tetragonal P4mm KNbO3(001) slab between two TiN(001) contacts held at the same potential, 16 cation planes thick, ending in NbO2 below and KO above, rock-salt TiN strained to fit the film, started as one domain, polarized away from the top interface / LDA on r2SCAN+rVV10 geometries (remark: the same calculation in HSE06 missed its lab check; the electrode is strained by up to 6.0%; sensitive to the k-mesh; carriers spilled into the film in r2SCAN+rVV10, so barriers and fields reflect a pinned band edge, not the interface) / electron barrier Φ_e at the interface with negative bound polarization charge: -0.44 eV / conduction-band offset from the electrode Fermi level (P toward the interface): -0.34 eV / p-type SBH (polarization away from the interface): 1.96 eV / hole Schottky barrier height with polarization pointing toward the interface: 1.87 eV
short-circuited Ta(110)/wurtzite ZnO(0001)/Ta(110) capacitor, thickness 8 cation planes, bcc Ta lattice-matched to the film, single-domain / LDA on r2SCAN+rVV10 geometries (remark: the same calculation in HSE06 missed its lab check; an electrode reconstructed; an interface reacted; a band edge is near the Fermi level in r2SCAN+rVV10, so carriers may spill into the film) / electron barrier Φ_e at the interface with negative bound polarization charge: -1.03 eV / conduction-band offset from the electrode Fermi level (P toward the interface): -0.52 eV / p-type SBH (polarization away from the interface): 1.78 eV / hole Schottky barrier height with polarization pointing toward the interface: 1.27 eV
TaN(111)(Ta-terminated)/ZrO2(001)/TaN(111)(Ta-terminated) supercell in short circuit, with ZrO2 in the monoclinic P21/c phase, 8 cation planes thick, clamped to the polar phase's lattice, twofold axis a along the polar phase's long axis, rock-salt TaN strained to fit the film, abrupt single-domain model / TASK on r2SCAN+rVV10 geometries (remark: the same calculation in HSE06 missed its lab check) / two-interface average electron barrier Φ_e: 0.60 eV / hole Schottky barrier φ_p (top and bottom interface average): 4.37 eV
short-circuited Pt(111)/Hf0.5Zr0.5O2(111)/Pt(111) capacitor with the film in the ferroelectric Pca2_1 phase, 6 cation planes thick, ordered alloy, fcc Pt strained to fit the film, abrupt single-domain model, polarization counted from cubic fluorite, with Ta in place of all the outermost cations and 1/2 O added for each outermost cation at its top interface, polarized toward the top interface / RPBE on r2SCAN+rVV10 geometries (remark: the same calculation in HSE06 missed its lab check; an electrode reconstructed) / electron barrier Φ_e at the interface with negative bound polarization charge: 2.04 eV / conduction-band offset from the electrode Fermi level (P toward the interface): 1.82 eV / p-type SBH (polarization away from the interface): 2.09 eV / hole Schottky barrier height with polarization pointing toward the interface: 2.31 eV
short-circuited Ir(111)/Hf0.5Zr0.5O2(111)/Ir(111) capacitor with the film in the ferroelectric Pca2_1 phase, 6 cation planes thick, ordered alloy, fcc Ir strained to fit the film, abrupt single-domain model, polarization counted from cubic fluorite, with 1 O added for each outermost cation at its top interface, polarized away from the top interface / LDA on r2SCAN+rVV10 geometries (remark: the same calculation in HSE06 missed its lab check) / electron barrier Φ_e at the interface with negative bound polarization charge: 2.77 eV / conduction-band offset from the electrode Fermi level (P toward the interface): 1.96 eV / p-type SBH (polarization away from the interface): 1.13 eV / hole Schottky barrier height with polarization pointing toward the interface: 1.93 eV
short-circuited TiN(111)/Pca2_1-HfO2(001)/TiN(111) heterostructure with each electrode terminated by its Ti plane, 8 cation planes thick, rock-salt TiN strained to fit the film, abrupt single-domain model, polarization counted from cubic fluorite, with 1/2 O removed and 1/2 N added for each outermost cation at its top interface, polarized toward the top interface / PBEsol with a finer k-mesh on r2SCAN+rVV10 geometries (remark: the same calculation in HSE06 missed its lab check; a band edge is near the Fermi level in r2SCAN+rVV10, so carriers may spill into the film; electrons in the film probably pin an interface's barrier) / electron barrier Φ_e at the interface with negative bound polarization charge: 0.87 eV / conduction-band offset from the electrode Fermi level (P toward the interface): 0.27 eV / p-type SBH (polarization away from the interface): 3.47 eV / hole Schottky barrier height with polarization pointing toward the interface: 4.07 eV
TiN/Al0.67Sc0.33N/TiN stack in short circuit ((0001)-oriented wurtzite film, Ti-terminated (111) electrodes), 8 cation planes thick, ordered alloy with zigzag chains of the rarer cation, rock-salt TiN strained to fit the film, abrupt single-domain model, with Al in place of all the outermost cations at its top interface, polarized away from the top interface / HSE06 band edges on the r2SCAN+rVV10 line-up (remark: this method missed its lab check; the electrode is strained by up to 5.6%) / electron barrier Φ_e at the interface with negative bound polarization charge: 1.05 eV / conduction-band offset from the electrode Fermi level (P toward the interface): 2.15 eV / p-type SBH (polarization away from the interface): 3.36 eV / hole Schottky barrier height with polarization pointing toward the interface: 2.26 eV
TaN(111)(Ta-terminated)/Hf0.5Zr0.5O2(001)/TaN(111)(Ta-terminated) supercell in short circuit, with Hf0.5Zr0.5O2 in the monoclinic P21/c phase, 8 cation planes thick, ordered alloy, clamped to the polar phase's lattice, twofold axis a along the polar phase's long axis, rock-salt TaN strained to fit the film, abrupt single-domain model / RPBE on r2SCAN+rVV10 geometries (remark: the same calculation in HSE06 missed its lab check) / two-interface average electron barrier Φ_e: 0.35 eV / hole Schottky barrier φ_p (top and bottom interface average): 3.59 eV
shorted capacitor of wurtzite Al0.67Sc0.33N (0001) on Mo(110) and under Ti-ended TiN(111), 8 cation planes thick, ordered alloy with zigzag chains of the rarer cation, bcc Mo and rock-salt TiN strained to fit the film, abrupt single-domain model, polarized away from the top interface / PBEsol with a finer k-mesh on r2SCAN+rVV10 geometries (remark: the same calculation in HSE06 missed its lab check; the top electrode is strained by up to 5.6%) / electron barrier Φ_e at the interface with negative bound polarization charge: 0.52 eV / conduction-band offset from the electrode Fermi level (P toward the interface): 1.20 eV / p-type SBH (polarization away from the interface): 2.36 eV / hole Schottky barrier height with polarization pointing toward the interface: 1.67 eV
a shorted capacitor of wurtzite Al0.67Sc0.33N (0001) between Mo(110) electrodes, 8 cation planes thick, ordered alloy with zigzag chains of the rarer cation, bcc Mo strained to fit the film, abrupt single-domain model, with Nb in place of the metal of the electrode's first plane at its top interface, polarized away from the top interface / RPBE on r2SCAN+rVV10 geometries (remark: the same calculation in HSE06 missed its lab check) / electron barrier Φ_e at the interface with negative bound polarization charge: 0.59 eV / conduction-band offset from the electrode Fermi level (P toward the interface): 1.30 eV / p-type SBH (polarization away from the interface): 2.43 eV / hole Schottky barrier height with polarization pointing toward the interface: 1.71 eV
short-circuited TiN(111)/Pca2_1-Hf0.5Zr0.5O2(001)/TiN(111) heterostructure with each electrode terminated by its Ti plane, 8 cation planes thick, ordered alloy, rock-salt TiN strained to fit the film, single domain, polarization counted from cubic fluorite, with Ge in place of all the outermost cations at its top interface, polarized toward the top interface / RPBE on r2SCAN+rVV10 geometries (remark: the same calculation in HSE06 missed its lab check; an interface reacted) / electron barrier Φ_e at the interface with negative bound polarization charge: 0.90 eV / conduction-band offset from the electrode Fermi level (P toward the interface): 1.59 eV / p-type SBH (polarization away from the interface): 3.29 eV / hole Schottky barrier height with polarization pointing toward the interface: 2.61 eV
short-circuited Rh(001)/PbZr0.5Ti0.5O3(001)/Rh(001) capacitor with a tetragonal P4mm film, thickness 17 cation planes, (Zr,Ti)O2 terminal planes, ordered Zr/Ti alloy, electrode fcc Rh matched to the film lattice, ideal abrupt monodomain model / r2SCAN+rVV10 (remark: the same calculation in HSE06 missed its lab check; the electrode is strained by up to 6.0%) / electron barrier Φ_e at the interface with negative bound polarization charge: 1.47 eV / conduction-band offset from the electrode Fermi level (P toward the interface): 0.49 eV / p-type SBH (polarization away from the interface): 1.34 eV / hole Schottky barrier height with polarization pointing toward the interface: 2.32 eV
short-circuited Cr(111)/HfO2(111)/Cr(111) capacitor with the film in the ferroelectric Pca2_1 phase, 6-cation-layer film, bcc-Cr strained to the film lattice, abrupt monodomain model, polarization referenced to the cubic fluorite phase / PBEsol on r2SCAN+rVV10 geometries (remark: the same calculation in HSE06 missed its lab check; the electrode is strained by up to 5.6%; sensitive to spin) / electron barrier Φ_e at the interface with negative bound polarization charge: 1.17 eV / conduction-band offset from the electrode Fermi level (P toward the interface): 1.58 eV / p-type SBH (polarization away from the interface): 3.24 eV / hole Schottky barrier height with polarization pointing toward the interface: 2.83 eV
a shorted capacitor of polar (Pca21) ZrO2 (111) between Ru(0001) electrodes, 6 cation planes thick, hcp Ru strained to fit the film, abrupt single-domain model, polarization counted from cubic fluorite, with 1/2 N added for each outermost cation at its top interface, polarized toward the top interface / r2SCAN+rVV10 (remark: the same calculation in HSE06 missed its lab check) / electron barrier Φ_e at the interface with negative bound polarization charge: 1.69 eV / conduction-band offset from the electrode Fermi level (P toward the interface): 2.04 eV / p-type SBH (polarization away from the interface): 2.71 eV / hole Schottky barrier height with polarization pointing toward the interface: 2.36 eV
a shorted capacitor of polar (Pca21) ZrO2 (001) between Mo(110) electrodes, 8 cation planes thick, bcc Mo strained to fit the film, abrupt single-domain model, polarization counted from cubic fluorite, with 1/2 H added for each outermost cation at its top interface, polarized away from the top interface / LDA on r2SCAN+rVV10 geometries (remark: the same calculation in HSE06 missed its lab check) / electron barrier Φ_e at the interface with negative bound polarization charge: 1.27 eV / conduction-band offset from the electrode Fermi level (P toward the interface): 1.13 eV / p-type SBH (polarization away from the interface): 2.53 eV / hole Schottky barrier height with polarization pointing toward the interface: 2.67 eV
short-circuited W(110)/Hf0.5Zr0.5O2(001)/W(110) capacitor with a polar Pca2_1 film, 8 cation planes thick, ordered alloy, bcc W strained to fit the film, single domain, polarization counted from cubic fluorite, with Ge in place of all the outermost cations at its top interface, polarized toward the top interface / LDA on r2SCAN+rVV10 geometries (remark: the same calculation in HSE06 missed its lab check; an interface reacted) / electron barrier Φ_e at the interface with negative bound polarization charge: 1.18 eV / conduction-band offset from the electrode Fermi level (P toward the interface): 1.17 eV / p-type SBH (polarization away from the interface): 2.80 eV / hole Schottky barrier height with polarization pointing toward the interface: 2.81 eV
a shorted capacitor of tetragonal (P4mm) PbTiO3 (001) between RuO2-ended SrRuO3(001) electrodes, 17 cation planes thick, ending in PbO, cubic perovskite SrRuO3 strained to fit the film, abrupt single-domain model, with La in place of all the outermost cations at its top interface, polarized away from the top interface / PBEsol with a finer k-mesh on r2SCAN+rVV10 geometries (remark: the same calculation in HSE06 missed its lab check; sensitive to spin; carriers spilled into the film in r2SCAN+rVV10, so barriers and fields reflect a pinned band edge, not the interface) / electron barrier Φ_e at the interface with negative bound polarization charge: 0.52 eV / conduction-band offset from the electrode Fermi level (P toward the interface): -0.06 eV / p-type SBH (polarization away from the interface): 1.15 eV / hole Schottky barrier height with polarization pointing toward the interface: 1.73 eV
a shorted capacitor of polar (Pca21) Hf0.5Zr0.5O2 (001) on Ti-ended TiN(111) and under Ta-ended TaN(111), 8 cation planes thick, ordered alloy, rock-salt TiN and rock-salt TaN strained to fit the film, abrupt single-domain model, polarization counted from cubic fluorite, polarized away from the top interface / LDA on r2SCAN+rVV10 geometries (remark: the same calculation in HSE06 missed its lab check; an electrode reconstructed; the film became distorted at an interface) / electron barrier Φ_e at the interface with negative bound polarization charge: 0.79 eV / conduction-band offset from the electrode Fermi level (P toward the interface): 0.27 eV / p-type SBH (polarization away from the interface): 3.17 eV / hole Schottky barrier height with polarization pointing toward the interface: 3.69 eV
short-circuited Re(0001)/ZrO2(001)/Re(0001) capacitor with a polar Pca2_1 film, t = 8 cation layers, hcp Re strained to film, monodomain, abrupt interfaces, P = 0 for cubic fluorite / self-consistent HSE06 on r2SCAN+rVV10 geometries (remark: the same calculation in HSE06 missed its lab check; the electrode is strained by up to 6.0%; a hybrid is unreliable in the metal) / electron barrier Φ_e at the interface with negative bound polarization charge: 1.81 eV / conduction-band offset from the electrode Fermi level (P toward the interface): 2.81 eV / p-type SBH (polarization away from the interface): 3.77 eV / hole Schottky barrier height with polarization pointing toward the interface: 2.76 eV
short-circuited Mo(110)/HfO2(001)/Mo(110) capacitor with a polar Pca2_1 film, 8 cation planes thick, bcc Mo strained to fit the film, abrupt single-domain model, polarization counted from cubic fluorite, with 1/2 O added for each outermost cation at its top interface, polarized away from the top interface / PBEsol with a finer k-mesh on r2SCAN+rVV10 geometries (remark: the same calculation in HSE06 missed its lab check) / electron barrier Φ_e at the interface with negative bound polarization charge: 1.51 eV / conduction-band offset from the electrode Fermi level (P toward the interface): 2.12 eV / p-type SBH (polarization away from the interface): 2.90 eV / hole Schottky barrier height with polarization pointing toward the interface: 2.29 eV
a shorted capacitor of polar (Pca21) Hf0.5Zr0.5O2 (001) between Mo(110) electrodes, 8 cation planes thick, ordered alloy, bcc Mo strained to fit the film, abrupt single-domain model, polarization counted from cubic fluorite, with Al in place of the metal of the electrode's first plane at its top interface, polarized toward the top interface / RPBE on r2SCAN+rVV10 geometries (remark: the same calculation in HSE06 missed its lab check) / electron barrier Φ_e at the interface with negative bound polarization charge: 1.28 eV / conduction-band offset from the electrode Fermi level (P toward the interface): 0.46 eV / p-type SBH (polarization away from the interface): 2.85 eV / hole Schottky barrier height with polarization pointing toward the interface: 3.67 eV
short-circuited Ni(001)/PbZr0.5Ti0.5O3(001)/Ni(001) capacitor with a tetragonal P4mm film, 16 cation planes thick, ending in (Zr,Ti)O2 below and PbO above, ordered alloy, fcc Ni strained to fit the film, single domain, polarized away from the top interface / r2SCAN+rVV10 (remark: the same calculation in HSE06 missed its lab check; an interface reacted; carriers spilled into the film in r2SCAN+rVV10, so barriers and fields reflect a pinned band edge, not the interface) / electron barrier Φ_e at the interface with negative bound polarization charge: 1.05 eV / conduction-band offset from the electrode Fermi level (P toward the interface): -0.22 eV / p-type SBH (polarization away from the interface): 1.76 eV / hole Schottky barrier height with polarization pointing toward the interface: 3.04 eV
(001)-oriented ferroelectric KNbO3 film (P4mm) sandwiched between short-circuited rhodium-terminated RhAl(001) electrodes, 16 cation planes thick, ending in NbO2 below and KO above, CsCl-type RhAl strained to fit the film, abrupt single-domain model, polarized toward the top interface, reached by spontaneous reversal from the opposite polarity / RPBE on r2SCAN+rVV10 geometries (remark: the same calculation in HSE06 missed its lab check; the electrode is strained by up to 5.6%; sensitive to the k-mesh; carriers spilled into the film in r2SCAN+rVV10, so barriers and fields reflect a pinned band edge, not the interface) / electron barrier Φ_e at the interface with negative bound polarization charge: -0.05 eV / conduction-band offset from the electrode Fermi level (P toward the interface): -0.22 eV / p-type SBH (polarization away from the interface): 1.70 eV / hole Schottky barrier height with polarization pointing toward the interface: 1.86 eV
short-circuited IrO2(100)/Pca2_1-Hf0.5Zr0.5O2(001)/IrO2(100) heterostructure with each electrode terminated by its O plane, 8 cation planes thick, ordered alloy, rutile IrO2 strained to fit the film, abrupt single-domain model, polarization counted from cubic fluorite, with 1 O added for each outermost cation at its top interface, polarized toward the top interface / spin-polarized r2SCAN+rVV10 on geometries relaxed without spin (remark: the same calculation in HSE06 missed its lab check; carriers spilled into the film in r2SCAN+rVV10, so barriers and fields reflect a pinned band edge, not the interface) / electron barrier Φ_e at the interface with negative bound polarization charge: 3.71 eV / conduction-band offset from the electrode Fermi level (P toward the interface): 5.12 eV / p-type SBH (polarization away from the interface): 0.95 eV / hole Schottky barrier height with polarization pointing toward the interface: -0.46 eV